Simulation summary

At the ωB97X-D3(BJ) level, gaseous InH3⁻ (doublet, anion of: indium trihydride) shows a r(In-H) (center to ligand) of 1.784 angstrom and a ∠H–In–H of 111 degrees.

At the r2SCAN-D4//ωB97X-D3(BJ) level, gaseous CuH(hfac) (name: (hexafluoroacetylacetonato)hydridocopper) (remark: not checked against measurements) shows a vertical IE of 9.90 eV and an adiabatic ionisation potential (AIP) for forming the rearranged cation of 7.85 eV.